Calculated properties

Formula; Symmetry; Case; Theory; Remark; Result
PtRh2Ru; I-4m2; (100)-oriented surface, 9.5 Å slab; vdW-DF-cx; doubtful: it includes the strain energy of another functional's geometry; surface energy 3.04 J m-2
BiRhSr; P21/m; (010)-oriented surface, 4.5 Å slab; DFT-r2SCAN; -; surface energy 0.82 J m-2
Au2NiCo3Mn2N; Fmm2; -; DFT (LDA); doubtful: it includes the strain energy of another functional's geometry; formation energy from the elements -0.03 eV per atom
GaIn5As2Sb4; C2; (100)-oriented surface, 13.4 Å slab; DFT-PBEsol; -; E_vac − E_CBM 4.37 eV
MnKRb2F6; I4/m; neutral fluorine vacancy (4-fold site), 30 atoms per supercell; DFT-r2SCAN; -; "mean radial shift ⟨Δr⟩ of the defect's first neighbours (negative if inward) 0.042 Å; maximum displacement of a host atom from its unrelaxed position 0.547 Å"
AlB2P2As; I-4m2; (100)-oriented surface, 5.2 Å slab; DFT-PBEsol; doubtful: the cell's symmetry or starting geometry may have kept it from a lower structure; surface energy 1.30 J m-2
GdCuGa3; I4mm; -; mBEEF; doubtful: it includes the strain energy of another functional's geometry; formation energy from the elements -0.56 eV per atom
MoGe11N16; P2/m; -; DFT (LDA); doubtful: the moment doesn't fit the electron count, so bands are partly filled on this k-mesh; maximum site-projected spin moment 1.104 μB
MnCo4In3; C2/m; -; DFT-r2SCAN; -; "unit cell dimension a 7.473 Å; cell parameter along the b axis 4.316 Å; lattice constant c 7.511 Å; crystal density 9.225 g/cc; mean distance to the closest neighbouring atom 2.598 Å; mean In–neighbor distance (8 nearest neighbors) 2.652 Å"
Ba2MgAu6Si; R-3m; -; vdW-DF3-opt1; doubtful: it includes the strain energy of another functional's geometry; formation energy from the elements -0.54 eV per atom
Sn2Al3CoLa3; P-62m; (10-10)-oriented surface, 19.2 Å slab; MACE-MPA-0 (machine-learned potential); -; surface energy 0.73 J m-2
Cu3FeSe4; P-43m; -; DFT-PBEsol; -; "N(E) within ~0.4 eV of EF 0.452 states/eV per atom; spin polarization near the Fermi level 60.63 %; maximum site-projected spin moment 2.635 μB"
TcRb2Cl6; Fm-3m; -; DFT-PBEsol; -; N(E) within ~0.4 eV of EF 0.845 states/eV per atom
Zr3Hf2Sb3; P63/mcm; hafnium-site niobium, site fraction 1/8; DFT-r2SCAN; -; N(E) within ~0.4 eV of EF 0.780 states/eV per atom
AgYS2; P-421m; (001)-oriented surface, 8.2 Å slab; SevenNet-0 (machine-learned potential); -; surface energy 0.48 J m-2
LiNbO3-type TaLiO3; -; tantalum-site gold, site fraction 1/14; DFT-HSE06; -; ΔE_sub 12.80 eV
SnCd2SiP4; I-4; (100)-oriented surface, 5.8 Å slab; DFT-PBEsol; -; surface energy 0.72 J m-2
AlBa2SbO6; Fm-3m; aluminum-site zinc, site fraction 1/4; DFT-r2SCAN; -; ΔE_sub 5.45 eV
Pb4CdS5; I4/m; -; DFT-HSE06; -; theoretical VBM–CBM gap 1.45 eV
NiCo2Rh; P4mm; (110)-oriented surface, 5.4 Å slab; DFT-r2SCAN; -; net magnetic moment μ 1.49 μ_B/atom
RhFeSe2; P-4m2; two-dimensional structure, thickness 1 layer; rVV10; -; N(E) within ~0.2 eV of EF 0.490 states/eV per atom
GaAlNAs; P2221; -; DFT-PBEsol; -; N(E) within ~0.4 eV of EF 0.174 states/eV per atom
Au2Pd; R-3m; (10-11)-oriented surface, 6.1 Å slab; SG4; doubtful: it includes the strain energy of another functional's geometry; surface energy 1.56 J m-2
RbHSeO4; P1; -; DFT-HSE06; -; "theoretical largest gap near EF 6.012 eV; theoretical energy of the lowest unoccupied state relative to the highest occupied state 6.012 eV"